* hexagonal GaN, As_N–Li_Ga complex, charge -2, atom: Li with 4 N at 2.00 to 2.59 Å, 1 As at 2.26 Å and 3 Ga at 2.73 Å, part of the defect: HSE06 ΔSCF on r2SCAN geometries (remark: such values missed their lab check, which had only other elements) Li 1s BE shift referenced to the lithium-on-gallium defect with charge -2 0.17 eV